An In atom (bonded to 5 O; to 6 O without the defect; 2.69 Å from the defect) at an O vacancy (charge 0; the missing O was bonded to 1 In, 1 Ga and 2 Zn; nearest metals Ga at 1.5 Å, Zn at 1.5 Å, Zn at 2.3 Å, In at 2.7 Å and Ga at 3.4 Å) in non-crystalline In–Ga–Zn oxide with [In]:[Ga]:[Zn] = 1:3:2 was studied in r²SCAN (remark: not checked against measurements; a learned potential made the glass; with the core hole its sign may differ), where its In 1s binding energy shift without final-state effects, relative to the In average in the defect-free film equals 0.20 eV and its In 1s BE shift (initial state only, same atom, defective minus pristine) equals 0.06 eV.

An In atom (bonded to 6 O; 3.39 Å from the defect) at an O vacancy (charge +2; the missing O was bonded to 1 In and 3 Zn; nearest metals Zn at 2.3 Å, Zn at 2.3 Å, Zn at 2.5 Å, In at 2.5 Å and Zn at 3.0 Å) in amorphous InZnO_x (In/Zn = 1/1) was studied in r²SCAN (remark: not checked against measurements; a learned potential made the glass; without the cell's charged background, about 0.2 eV higher per unit of positive charge; with the core hole its sign may differ), where its In 1s binding energy shift without final-state effects, relative to the In average in the defect-free film equals 0.00 eV and its In 1s BE shift (initial state only, same atom, defective minus pristine) equals 0.20 eV.

An In atom (bonded to 6 O; 3.89 Å from the defect) at interstitial H (charge -1; as H on metal; nearest metals In at 1.8 Å, In at 2.0 Å, In at 2.8 Å, In at 3.0 Å and In at 3.4 Å) in non-crystalline In–Ga–Zn oxide with [In]:[Ga]:[Zn] = 3:1:2 was studied in r²SCAN (remark: not checked against measurements; a learned potential made the glass; usually not the lowest form at this charge; includes a lasting rearrangement of the glass; without the cell's charged background, about 0.2 eV higher per unit of positive charge; with the core hole its sign may differ), where its In 1s binding energy shift without final-state effects, relative to the In average in the defect-free film equals 0.00 eV and its In 1s BE shift (initial state only, same atom, defective minus pristine) equals -0.01 eV.

An In atom (neighbours O at 2.05, 2.08, 2.11, 2.19 and 2.33 Å; nearest metal In at 3.17 Å; 2.08 Å from the defect) at an O vacancy (charge +2; the missing O was bonded to 1 In and 2 Ga; nearest metals Ga at 2.0 Å, In at 2.1 Å, Ga at 2.3 Å, Zn at 2.7 Å and In at 3.4 Å) in non-crystalline In–Ga–Zn oxide with [In]:[Ga]:[Zn] = 3:1:1 was studied in r²SCAN (remark: not checked against measurements; a learned potential made the glass; without the cell's charged background, about 0.2 eV higher per unit of positive charge; with the core hole its sign may differ), where its In 1s binding energy shift without final-state effects, relative to the In average in the defect-free film equals 0.44 eV and its In 1s BE shift (initial state only, same atom, defective minus pristine) equals 0.54 eV.

An In atom (bonded to 5 O and 1 H; to 5 O without the defect; 1.99 Å from the defect) at an O vacancy holding one H (charge -1; as H on metal; the missing O was bonded to 4 In; nearest metals In at 2.2 Å, In at 2.4 Å, In at 2.5 Å, In at 2.6 Å and In at 2.6 Å) in non-crystalline In–Ga–Zn oxide with [In]:[Ga]:[Zn] = 10:1:1 was studied in r²SCAN (remark: not checked against measurements; a learned potential made the glass; it may ionize in a larger cell; metals trap two of the electrons, and in HSE06 such forms are almost never as stable as charge +1; without the cell's charged background, about 0.2 eV higher per unit of positive charge; with the core hole its sign may differ), where its In 1s binding energy shift without final-state effects, relative to the In average in the defect-free film equals 0.19 eV and its In 1s BE shift (initial state only, same atom, defective minus pristine) equals 0.39 eV.

Within r²SCAN, an In atom (bonded to 6 O; 3.60 Å from the defect) at interstitial H (charge +1; as a hydroxyl; nearest metals In at 2.6 Å, In at 2.6 Å, In at 2.8 Å, In at 2.8 Å and In at 3.5 Å) in amorphous In2O3 (remark: not checked against measurements; a learned potential made the glass; without the cell's charged background, about 0.2 eV higher per unit of positive charge; with the core hole its sign may differ) is found to have an In 1s binding energy shift without final-state effects, relative to the In average in the defect-free film of -0.20 eV and an In 1s BE shift (initial state only, same atom, defective minus pristine) of 0.00 eV.

Within r²SCAN, an In atom (bonded to 6 O; 3.82 Å from the defect) at an O vacancy (charge +2; the missing O was bonded to 1 In and 4 Zn; nearest metals Zn at 2.0 Å, Zn at 2.0 Å, In at 2.3 Å, Zn at 2.8 Å and Zn at 2.9 Å) in amorphous In-Zn oxide (In:Zn = 1:3) (remark: not checked against measurements; a learned potential made the glass; without the cell's charged background, about 0.2 eV higher per unit of positive charge; with the core hole its sign may differ) is found to have an In 1s binding energy shift without final-state effects, relative to the In average in the defect-free film of 0.16 eV and an In 1s BE shift (initial state only, same atom, defective minus pristine) of 0.38 eV.

An In atom (bonded to 6 O; 3.04 Å from the defect) at interstitial H (charge -1; as H on metal; nearest metals Zn at 1.6 Å, In at 1.8 Å, In at 3.0 Å, Ga at 3.2 Å and In at 3.2 Å) in amorphous In-Ga-Zn oxide (In:Ga:Zn = 4:1:1) was studied in r²SCAN (remark: not checked against measurements; a learned potential made the glass; usually not the lowest form at this charge; without the cell's charged background, about 0.2 eV higher per unit of positive charge; with the core hole its sign may differ), where its In 1s binding energy shift without final-state effects, relative to the In average in the defect-free film equals -0.81 eV and its In 1s BE shift (initial state only, same atom, defective minus pristine) equals -0.01 eV.

An In atom (with a share of the trapped electrons; neighbours O at 2.07, 2.09 and 2.20 Å; nearest metal In at 2.71 Å; 3.1 Å from the defect) at an O vacancy holding one H (charge -1; as H on metal; the missing O was bonded to 3 In and 1 Ga; nearest metals In at 2.0 Å, Ga at 2.1 Å, In at 2.5 Å, In at 3.3 Å and In at 3.6 Å) in amorphous InGaO_x (In/Ga = 3/1) was studied in r²SCAN (remark: not checked against measurements; a learned potential made the glass; it may ionize in a larger cell; metals trap two of the electrons, and in HSE06 such forms are almost never as stable as charge +1; includes a lasting rearrangement of the glass; without the cell's charged background, about 0.2 eV higher per unit of positive charge; with the core hole its sign may differ), where its In 1s binding energy shift without final-state effects, relative to the In average in the defect-free film equals 0.03 eV and its In 1s BE shift (initial state only, same atom, defective minus pristine) equals 0.42 eV.

Within r²SCAN, an In atom (with a share of the trapped electrons; neighbours O at 2.28 and 2.30 Å; nearest metal Zn at 3.39 Å; 3.65 Å from the defect) at an O vacancy holding one H (charge -1; as H on metal; the missing O was bonded to 2 In and 1 Ga; nearest metals Ga at 1.6 Å, In at 2.3 Å, Ga at 3.3 Å, In at 3.6 Å and In at 3.7 Å) in low-density a-InGaZnO4 (ρ = 4.75 g/cm³) (remark: not checked against measurements; a learned potential made the glass; metals trap two of the electrons, and in HSE06 such forms are almost never as stable as charge +1; without the cell's charged background, about 0.2 eV higher per unit of positive charge; with the core hole its sign may differ) is found to have an In 1s binding energy shift without final-state effects, relative to the In average in the defect-free film of 0.12 eV and an In 1s BE shift (initial state only, same atom, defective minus pristine) of -0.38 eV.

Within r²SCAN, an In atom (bonded to 5 O and 1 H; to 6 O without the defect; 2.05 Å from the defect) at an O vacancy holding one H (charge -1; as H on metal; the missing O was bonded to 2 In and 1 Ga; nearest metals Ga at 1.6 Å, In at 1.9 Å, In at 2.3 Å, In at 3.2 Å and Zn at 3.3 Å) in non-crystalline In–Ga–Zn oxide with [In]:[Ga]:[Zn] = 1:2:1 (remark: not checked against measurements; a learned potential made the glass; metals trap two of the electrons, and in HSE06 such forms are almost never as stable as charge +1; without the cell's charged background, about 0.2 eV higher per unit of positive charge; with the core hole its sign may differ) is found to have an In 1s binding energy shift without final-state effects, relative to the In average in the defect-free film of -0.12 eV and an In 1s BE shift (initial state only, same atom, defective minus pristine) of 0.62 eV.

An In atom (bonded to 6 O; 2.72 Å from the defect) at interstitial H (charge -1; as a hydroxyl; nearest metals Zn at 2.4 Å, Zn at 2.5 Å, In at 2.7 Å, Zn at 2.9 Å and Zn at 3.3 Å) in non-crystalline In–Ga–Zn oxide with [In]:[Ga]:[Zn] = 5:1:6 was studied in r²SCAN (remark: not checked against measurements; a learned potential made the glass; it may ionize in a larger cell; metals trap two of the electrons, and in HSE06 such forms are almost never as stable as charge +1; without the cell's charged background, about 0.2 eV higher per unit of positive charge; with the core hole its sign may differ), where its In 1s binding energy shift without final-state effects, relative to the In average in the defect-free film equals 0.05 eV and its In 1s BE shift (initial state only, same atom, defective minus pristine) equals 0.07 eV.

An In atom (with a share of the trapped electrons; neighbours O at 2.10, 2.25, 2.27 and 2.29 Å; nearest metal Ga at 2.88 Å; 1.88 Å from the defect) at an O vacancy (charge 0; the missing O was bonded to 2 In and 2 Ga; nearest metals In at 1.9 Å, Ga at 2.2 Å, In at 2.3 Å, Ga at 2.4 Å and In at 2.9 Å) in non-crystalline In–Ga–Zn oxide with [In]:[Ga]:[Zn] = 3:2:1 was studied in r²SCAN (remark: not checked against measurements; a learned potential made the glass; with the core hole its sign may differ), where its In 1s binding energy shift without final-state effects, relative to the In average in the defect-free film equals 0.05 eV and its In 1s BE shift (initial state only, same atom, defective minus pristine) equals 0.18 eV.

Within r²SCAN, an In atom (with a share of the trapped electrons; neighbours O at 2.15, 2.18, 2.19, 2.22 and 2.33 Å; nearest metal Ga at 3.06 Å; 2.11 Å from the defect) at an O vacancy (charge 0; the missing O was bonded to 2 In and 2 Zn; nearest metals Zn at 1.6 Å, Zn at 1.9 Å, In at 2.1 Å, In at 2.5 Å and Ga at 3.4 Å) in non-crystalline In–Ga–Zn oxide with [In]:[Ga]:[Zn] = 2:1:1 (remark: not checked against measurements; a learned potential made the glass; with the core hole its sign may differ) is found to have an In 1s binding energy shift without final-state effects, relative to the In average in the defect-free film of 0.28 eV and an In 1s BE shift (initial state only, same atom, defective minus pristine) of 0.37 eV.

Within r²SCAN, an In atom (bonded to 5 O and 1 H; to 6 O without the defect; 1.98 Å from the defect) at an O vacancy holding one H (charge -1; as H on metal; the missing O was bonded to 2 In, 1 Ga and 1 Zn; nearest metals Ga at 2.0 Å, In at 2.2 Å, In at 2.2 Å, Zn at 2.3 Å and In at 3.4 Å) in non-crystalline In–Ga–Zn oxide with [In]:[Ga]:[Zn] = 5:1:3 (remark: not checked against measurements; a learned potential made the glass; it may ionize in a larger cell; metals trap two of the electrons, and in HSE06 such forms are almost never as stable as charge +1; without the cell's charged background, about 0.2 eV higher per unit of positive charge; with the core hole its sign may differ) is found to have an In 1s binding energy shift without final-state effects, relative to the In average in the defect-free film of 0.34 eV and an In 1s BE shift (initial state only, same atom, defective minus pristine) of 0.14 eV.

An In atom (bonded to 6 O; 3.92 Å from the defect) at interstitial H (charge -1; as H on metal; nearest metals Zn at 1.9 Å, In at 1.9 Å, In at 2.1 Å, In at 3.2 Å and In at 3.3 Å) in amorphous In-Ga-Zn oxide (In:Ga:Zn = 2:2:1) was studied in r²SCAN (remark: not checked against measurements; a learned potential made the glass; usually not the lowest form at this charge; without the cell's charged background, about 0.2 eV higher per unit of positive charge; with the core hole its sign may differ), where its In 1s binding energy shift without final-state effects, relative to the In average in the defect-free film equals -0.13 eV and its In 1s BE shift (initial state only, same atom, defective minus pristine) equals 0.04 eV.

An In atom (bonded to 6 O; 3.45 Å from the defect) at interstitial H (charge +1; as a hydroxyl; nearest metals In at 2.6 Å, In at 2.6 Å, In at 2.9 Å, In at 3.2 Å and Ga at 3.4 Å) in amorphous InGaO_x (In/Ga = 2/1) was studied in r²SCAN (remark: not checked against measurements; a learned potential made the glass; without the cell's charged background, about 0.2 eV higher per unit of positive charge; with the core hole its sign may differ), where its In 1s binding energy shift without final-state effects, relative to the In average in the defect-free film equals -0.28 eV and its In 1s BE shift (initial state only, same atom, defective minus pristine) equals 0.05 eV.

Within r²SCAN, an In atom (bonded to 5 O and 1 H; to 6 O without the defect; 2.03 Å from the defect) at an O vacancy holding one H (charge +1; as H on metal; the missing O was bonded to 1 In and 2 Ga; nearest metals Ga at 1.7 Å, In at 2.0 Å, Ga at 2.8 Å, Ga at 2.9 Å and Ga at 3.3 Å) in non-crystalline In–Ga–Zn oxide with [In]:[Ga]:[Zn] = 2:3:1 (remark: not checked against measurements; a learned potential made the glass; without the cell's charged background, about 0.2 eV higher per unit of positive charge; with the core hole its sign may differ) is found to have an In 1s binding energy shift without final-state effects, relative to the In average in the defect-free film of 0.70 eV and an In 1s BE shift (initial state only, same atom, defective minus pristine) of 0.43 eV.

Within r²SCAN, an In atom (bonded to 5 O; 2.88 Å from the defect) at interstitial H (charge -1; as a hydroxyl; nearest metals In at 2.3 Å, In at 2.5 Å, Zn at 2.5 Å, In at 2.6 Å and In at 2.8 Å) in amorphous In-Ga-Zn oxide (In:Ga:Zn = 4:2:3) (remark: not checked against measurements; a learned potential made the glass; metals trap two of the electrons, and in HSE06 such forms are almost never as stable as charge +1; without the cell's charged background, about 0.2 eV higher per unit of positive charge; with the core hole its sign may differ) is found to have an In 1s binding energy shift without final-state effects, relative to the In average in the defect-free film of -0.08 eV and an In 1s BE shift (initial state only, same atom, defective minus pristine) of 0.07 eV.

An In atom (bonded to 5 O and 1 H; to 6 O without the defect; 1.92 Å from the defect) at an O vacancy holding one H (charge +1; as H on metal; the missing O was bonded to 1 In and 3 Ga; nearest metals Ga at 1.8 Å, In at 2.0 Å, Ga at 2.5 Å, Ga at 2.7 Å and Ga at 3.0 Å) in amorphous In-Ga oxide (In:Ga = 1:1) was studied in r²SCAN (remark: not checked against measurements; a learned potential made the glass; without the cell's charged background, about 0.2 eV higher per unit of positive charge; with the core hole its sign may differ), where its In 1s binding energy shift without final-state effects, relative to the In average in the defect-free film equals 0.40 eV and its In 1s BE shift (initial state only, same atom, defective minus pristine) equals 0.23 eV.

Within r²SCAN, an In atom (bonded to 6 O; to 5 O without the defect; 2.86 Å from the defect) at interstitial H (charge -1; as a hydroxyl; nearest metals Ga at 2.6 Å, In at 2.7 Å, In at 2.8 Å, In at 2.9 Å and Zn at 2.9 Å) in non-crystalline In–Ga–Zn oxide with [In]:[Ga]:[Zn] = 1:4:1 (remark: not checked against measurements; a learned potential made the glass; metals trap two of the electrons, and in HSE06 such forms are almost never as stable as charge +1; includes a lasting rearrangement of the glass; without the cell's charged background, about 0.2 eV higher per unit of positive charge; with the core hole its sign may differ) is found to have an In 1s binding energy shift without final-state effects, relative to the In average in the defect-free film of -0.29 eV and an In 1s BE shift (initial state only, same atom, defective minus pristine) of -0.65 eV.

An In atom (neighbours O at 2.10, 2.14, 2.19, 2.20, 2.22 and 2.30 Å; nearest metal Zn at 2.96 Å) in non-crystalline In–Ga–Zn oxide with [In]:[Ga]:[Zn] = 1:1:2 (melt-quench model no. 1, without defects) was studied in r²SCAN (remark: not checked against measurements; a learned potential made the glass), where its In 1s binding energy shift without final-state effects, relative to the In average in the defect-free film equals -0.27 eV.

Within r²SCAN, an In atom (bonded to 5 O; 3.23 Å from the defect) at an O vacancy holding one H (charge +1; as H on metal; the missing O was bonded to 2 In and 2 Zn; nearest metals In at 1.9 Å, Zn at 1.9 Å, In at 2.4 Å, Zn at 2.4 Å and Zn at 3.7 Å) in non-crystalline In–Ga–Zn oxide with [In]:[Ga]:[Zn] = 2:1:3 (remark: not checked against measurements; a learned potential made the glass; without the cell's charged background, about 0.2 eV higher per unit of positive charge; with the core hole its sign may differ) is found to have an In 1s binding energy shift without final-state effects, relative to the In average in the defect-free film of 0.16 eV and an In 1s BE shift (initial state only, same atom, defective minus pristine) of -0.15 eV.

Within r²SCAN, an In atom (neighbours O at 2.07, 2.14, 2.14, 2.18 and 2.22 Å; nearest metal Zn at 3.04 Å) in non-crystalline In–Ga–Zn oxide with [In]:[Ga]:[Zn] = 1:3:6 (melt-quench model no. 3, without defects) (remark: not checked against measurements; a learned potential made the glass) is found to have an In 1s binding energy shift without final-state effects, relative to the In average in the defect-free film of 0.23 eV.